Ga2Al2N3As (No. 8), -1.5% uniaxial strain along [001] by GGA-PBE => a 12.47 angstrom, unit-cell parameter b 3.400 angstrom, unit-cell edge length c 5.805 angstrom, density 4.697 g/cc, average nearest-neighbour interatomic distance 2.012 angstrom, minimum first-shell coordination distance d_min of As 2.283 angstrom
Hf2Ta3MoC6 (hafnium tantalum molybdenum carbide) (No. 8) by MACE-MPA-0 (machine-learned potential) => compression modulus 337 GPa
ordered Cs0.75Rb0.25Cl (No. 65) by RPBE (remark: doubtful) => directionally averaged hole effective mass (harmonic mean) 1.711 m0
Sn2ZnH6 (tin zinc hydride) (No. 139) by r²SCAN (remark: doubtful: it includes the strain energy of another functional's geometry) => formation enthalpy 0.47 eV per atom
ordered In0.5Ga0.5P0.5Sb0.5 (No. 25) by B3PW91 (remark: doubtful: the run may have ended in a false, metastable or unconverged electronic or spin state) => theoretical bandgap 0.28 eV
Sr3HfTiO7 (strontium hafnium titanium oxide) (No. 107) by MACE-MPA-0 (machine-learned potential) => volume per atom 14.2 Å^3/atom
silver indium selenide (No. 123) by GGA-PBE (remark: doubtful) => Fermi-surface average of vF 7.271 10⁵ m/s
GaCl2 (Pnna), +3% biaxial strain in the (001) plane by GGA-PBE (remark: doubtful) => directionally averaged hole effective mass (harmonic mean) 1.800 m0